Computed values

tetragonal ZrHfO4 (I-4m2) was studied in DFT (r2SCAN), where its conduction-band effective mass equals 0.67 m0.
Within PBE+D3(BJ), monoclinic CuTe2I (P21/c) (+2.25% [001]/[010] shear strain) (remark: doubtful: it relaxed to a cell whose proportions differ from the given one's by over 8%) is found to have a conduction-band effective mass of 0.46 m0.